DFT results

Calculations on a Hf2 Mg2 Ti1(110) slab in No. 139 (slab thickness = 8.5 Å) with r²SCAN+SOC (remark: doubtful: it includes the strain energy of another functional's geometry) yield a surface energy of 1.55 J/m2. With HISS, we obtain for an As1 Pt3 Y1(100) slab in No. 107 (slab thickness = 4.0 Å) (remark: doubtful: it includes the strain energy of another functional's geometry) a surface energy of 1.35 J/m2. With HISS, we obtain for a B2 Cr1 W1(110) slab in No. 109 (slab thickness = 4.3 Å) (remark: doubtful: it includes the strain energy of another functional's geometry) a surface energy of 3.04 J/m2. Calculations on a Cr1 Ni4(110) slab in No. 87 (slab thickness = 11.7 Å) with optB88-vdW (remark: doubtful: it includes the strain energy of another functional's geometry) yield a surface energy of 3.06 J/m2.